Calculated properties

tetragonal Ni9 Sn2 Ti1 (space group #123) was studied in r2SCAN meta-GGA, where its unscreened plasma energy of free electrons equals 2.26 eV, its least unscreened plasma energy over polarisations equals 2.08 eV, its lowest plasmon equals 15.88 eV, its plasmonic quality −ε1/ε2 at 633 nm equals 0.33, its sunlight absorbed by an opaque piece equals 35 % and its daylight through a 10 nm film equals 20 %.
orthorhombic Al1 Au1 Ga1 Ti1 (space group #47) was studied in r2SCAN meta-GGA, where its unscreened plasma energy of free electrons equals 4.83 eV, its least unscreened plasma energy over polarisations equals 4.68 eV, its lowest plasmon equals 16.14 eV, its sunlight absorbed by an opaque piece equals 47 %, its daylight through a 10 nm film equals 27 % and its width of hyperbolic range equals 0.00 eV.
rhombohedral Ag2 B1 P1 Pd6 (space group #148) was studied in r2SCAN meta-GGA, where its unscreened plasma energy of free electrons equals 3.23 eV, its least unscreened plasma energy over polarisations equals 3.17 eV, its sunlight absorbed by an opaque piece equals 45 %, its daylight through a 10 nm film equals 23 %, its width of hyperbolic range equals 0.00 eV and its mean interband ε2 from 800 to 2500 nm equals 31.
Within r2SCAN meta-GGA, TiAuSi (space group Pnma) is found to have a unscreened plasma energy of free electrons of 2.45 eV, a least unscreened plasma energy over polarisations of 2.16 eV, a lowest plasmon of 18.21 eV, a sunlight absorbed by an opaque piece of 48 %, a daylight through a 10 nm film of 24 % and a width of hyperbolic range of 0.00 eV.
Within r2SCAN meta-GGA, BaCu3 (space group R-3m) is found to have a unscreened plasma energy of free electrons of 4.17 eV, a least unscreened plasma energy over polarisations of 2.31 eV, a lowest plasmon of 6.92 eV, a plasmonic quality −ε1/ε2 at 633 nm of 0.75, a sunlight absorbed by an opaque piece of 39 % and a daylight through a 10 nm film of 42 %.
Ca4Pd3 (space group R-3m) was studied in r2SCAN meta-GGA, where its unscreened plasma energy of free electrons equals 3.22 eV, its lowest plasmon equals 9.49 eV, its plasmonic quality −ε1/ε2 at 633 nm equals 0.87, its sunlight absorbed by an opaque piece equals 37 %, its daylight through a 10 nm film equals 42 % and its width of hyperbolic range equals 0.00 eV.
orthorhombic Ga2 Nb1 Ti1 (space group #38) was studied in r2SCAN meta-GGA, where its unscreened plasma energy of free electrons equals 3.86 eV, its least unscreened plasma energy over polarisations equals 3.66 eV, its lowest plasmon equals 17.35 eV, its sunlight absorbed by an opaque piece equals 47 %, its daylight through a 10 nm film equals 26 % and its width of hyperbolic range equals 0.00 eV.
Within r2SCAN meta-GGA, tetragonal Nb1 Ru1 V2 (space group #123) is found to have a unscreened plasma energy of free electrons of 6.03 eV, a least unscreened plasma energy over polarisations of 5.92 eV, a lowest plasmon of 11.10 eV, a plasmonic quality −ε1/ε2 at 633 nm of 0.35, a sunlight absorbed by an opaque piece of 32 % and a daylight through a 10 nm film of 13 %.
Within r2SCAN meta-GGA, tetragonal Mn1 Rh2 Si1 (space group #123) is found to have a unscreened plasma energy of free electrons of 3.34 eV, a least unscreened plasma energy over polarisations of 3.26 eV, a lowest plasmon of 19.92 eV, a sunlight absorbed by an opaque piece of 44 %, a daylight through a 10 nm film of 19 % and a width of hyperbolic range of 0.00 eV.
tetragonal Al8 Mn4 U1 (space group #139) was studied in r2SCAN meta-GGA, where its unscreened plasma energy of free electrons equals 3.56 eV, its least unscreened plasma energy over polarisations equals 3.19 eV, its lowest plasmon equals 16.79 eV, its plasmonic quality −ε1/ε2 at 633 nm equals 0.03, its sunlight absorbed by an opaque piece equals 42 % and its daylight through a 10 nm film equals 25 %.
Within r2SCAN meta-GGA, orthorhombic Ag2 Co1 Y5 (space group #55) is found to have a unscreened plasma energy of free electrons of 2.10 eV, a least unscreened plasma energy over polarisations of 1.52 eV, a lowest plasmon of 11.97 eV, a plasmonic quality −ε1/ε2 at 633 nm of 0.24, a sunlight absorbed by an opaque piece of 41 % and a daylight through a 10 nm film of 30 %.
rhombohedral Ag1 Pt3 Y4 (space group #166) was studied in r2SCAN meta-GGA, where its unscreened plasma energy of free electrons equals 5.10 eV, its least unscreened plasma energy over polarisations equals 4.82 eV, its lowest plasmon equals 11.87 eV, its plasmonic quality −ε1/ε2 at 633 nm equals 0.48, its sunlight absorbed by an opaque piece equals 39 % and its daylight through a 10 nm film equals 51 %.